Simulation summary

V3Mo3Ge2 in R32, #155 by DFT (r2SCAN) → electrons per atom (filled shells, V 3d) 4.0, band centre from the Fermi level (filled shells, V 3d) -1.93 eV, electrons per atom (filled shells, Mo 4d) 5.4, band centre from the Fermi level (filled shells, Mo 4d) -2.61 eV, electrons per atom (filled shells, Ge 4s) 1.3, band centre from the Fermi level (filled shells, Ge 4s) -9.98 eV
KNaZrCl6 in P-31c, #163 by r2SCAN+rVV10 → field gradient Vzz (K) 0.039 ×10²¹ V/m², field gradient's asymmetry (K) 0.00, quadrupole coupling size (K) 0.056 MHz, highest NQR line (K) 0.028 MHz, field gradient Vzz (Na) 0.198 ×10²¹ V/m², field gradient's asymmetry (Na) 0.00